r2SCAN+rVV10 run on In2B2Sb3As [P3m1] finished: electronic density of states near the Fermi level (within about 0.2 eV) = 0.164 states/eV per atom
AM05 run on Fe3N2 [R-3c] finished: electronic density of states near the Fermi level (within about 0.2 eV) = 1.224 states/eV per atom
DFT-PBEsol run on Au3Ga [Immm] finished: electronic density of states near the Fermi level (within about 0.2 eV) = 0.232 states/eV per atom, mean Fermi velocity ⟨vF⟩ = 8.616 10⁵ m/s
r2SCAN+D3(BJ) run on CaMgCu2As2 [P-3m1], on the lattice of CaMgCu2P2 finished: electronic density of states near the Fermi level (within about 0.2 eV) = 0.062 states/eV per atom
DFT-PBEsol run on MgPb2Sn2S5 [R3m] finished: electronic density of states near the Fermi level (within about 0.2 eV) = 0.025 states/eV per atom
r2SCAN+rVV10 run on LaMnO3 [P4/mbm] finished: electronic density of states near the Fermi level (within about 0.2 eV) = 0.121 states/eV per atom, spin polarization P close to the Fermi level = 99.99 %, maximum local spin moment = 3.535 μB; vs expt.: LaMnO3 (perovskite, Pnma): ordered moment 3.9 μB (for Mn)
DFT-r2SCAN run on LaAu2CdGa2 [P-3m1], +3% uniaxial strain along [0001], other dimensions held finished: electronic density of states near the Fermi level (within about 0.2 eV) = 0.474 states/eV per atom, stress along the uniaxial loading direction (positive for tension) = 2.780 GPa
DFT-r2SCAN run on Pd5Cd [C2/m] finished: electronic density of states near the Fermi level (within about 0.2 eV) = 1.294 states/eV per atom
DFT (LDA) run on V5RhSi2 [P-4m2] finished: electronic density of states near the Fermi level (within about 0.2 eV) = 0.706 states/eV per atom
PBEsol+SOC run on Co2In3 [P-3m1] finished: electronic density of states near the Fermi level (within about 0.2 eV) = 0.942 states/eV per atom, maximum local spin moment = 0.361 μB, magnitude of the largest atomic orbital magnetic moment = 0.038 μB
BEEF-vdW run on W2Ru7Co [P3m1], +2.25% shear strain between [1-100] and [0001] finished: electronic density of states near the Fermi level (within about 0.2 eV) = 0.916 states/eV per atom, spin polarization P close to the Fermi level = -2.95 %, maximum local spin moment = 0.612 μB
WC run on Ga5PAs4 [R-3m], on the lattice of In5PAs4 finished: electronic density of states near the Fermi level (within about 0.2 eV) = 0.527 states/eV per atom
PBEsol+SOC run on full-Heusler MnCo2Si, +2.4% biaxial strain in the (001) plane, other dimensions held finished: electronic density of states near the Fermi level (within about 0.2 eV) = 0.307 states/eV per atom, maximum local spin moment = 2.985 μB, magnitude of the largest atomic orbital magnetic moment = 0.028 μB; vs expt.: unstrained MnCo2Si (Heusler, Fm-3m): ordered moment 3.57 μB (for Mn)
DFT-PBEsol run on Nb2CoIr [Pmn21], -4.5% biaxial strain in the (010) plane finished: electronic density of states near the Fermi level (within about 0.2 eV) = 0.726 states/eV per atom, ΔE vs. the undeformed cell = 13.88 meV atom⁻¹, half-trace of the in-plane stress tensor (compression negative) = -2.093 GPa
OFR2 run on ZrW2CrN2 [P4mm] finished: electronic density of states near the Fermi level (within about 0.2 eV) = 0.372 states/eV per atom
DFT-r2SCAN run on V6GePb [Pm-3], at 6 GPa finished: electronic density of states near the Fermi level (within about 0.2 eV) = 1.433 states/eV per atom